Computed values

OH-terminated α-cristobalite SiO2(101) with 4.9 single Si-OH groups per nm², band of the C-H stretch of CH2 bonded to two C (mixed with the symmetric C-H stretch of CH2 bonded to two C; one mode per cell) at the reacting site after the step O-H* + Ir(EtCp)(cod) → O-Ir(cod)* + EtCpH (cod = 1,5-cyclooctadiene), slab model with a cell area of 1.6 nm² by PBEsol (remark: not checked against measurements; another conformer than in r2SCAN+rVV10; the product may have lower forms; rough, from few k-points) -> integrated IR absorption intensity per cell, summed over both in-plane polarisations 33 km/mol